First-principles data

1. isolated neutral I–Tl diatomic system, most stable electronic state found, E = 0 for the dissociated atoms: scalar-relativistic MP2 (remark: not checked against measurements; lacks spin-orbit coupling, which matters here) interaction energy (1.2 Å apart) 156.1 eV, interaction energy (1.3 Å apart) 102.3 eV, interaction energy (1.4 Å apart) 67.62 eV, interaction energy (1.5 Å apart) 44.84 eV, interaction energy (1.6 Å apart) 29.58 eV, interaction energy (1.8 Å apart) 12.01 eV
2. isolated neutral C–In diatomic system, most stable electronic state found, E = 0 for the dissociated atoms: scalar-relativistic PBE0 (remark: not checked against measurements) interaction energy (0.45 Å apart) 843.6 eV, interaction energy (0.5 Å apart) 630.6 eV, interaction energy (0.6 Å apart) 354.5 eV, interaction energy (0.7 Å apart) 204.0 eV, interaction energy (0.8 Å apart) 122.2 eV, interaction energy (0.9 Å apart) 75.79 eV